Simulation summary

We ran MACE-MPA-0 (machine-learned potential) on tetragonal Na2HgSiS4 [I-42m, #121] and found that its lowest zone-center optical phonon frequency (negative if imaginary) is 45.99 1/cm. When tetragonal Li3BiS4 [I-42m, #121] is calculated with DFT-r2SCAN, the lowest zone-center optical phonon frequency (negative if imaginary) is 96.81 1/cm. We ran DFT-PBEsol on monoclinic CuHg2GaTe4 [Cm, #8] and found that its lowest zone-center optical phonon frequency (negative if imaginary) is 18.93 1/cm. We ran PET-OMat-S (machine-learned potential) on LiMoOsAl [F-43m] (+2.4% biaxial strain in the (001) plane) and found that its lowest zone-center optical phonon frequency (negative if imaginary) is 164.3 1/cm.